* amorphous InGaZnO4 of low density (5.24 g/cm³), O atom (bonded to 1 In, 1 Ga and 1 Zn; 3.02 Å from the defect) at interstitial H (charge +1; as a hydroxyl; nearest metals In at 2.6 Å, In at 2.7 Å, Ga at 3.0 Å, Ga at 3.1 Å and Zn at 3.1 Å): LAK on r2SCAN geometries (remark: such values missed their lab check; a learned potential made the glass) ¹⁷O quadrupolar coupling constant C_Q 4.89 MHz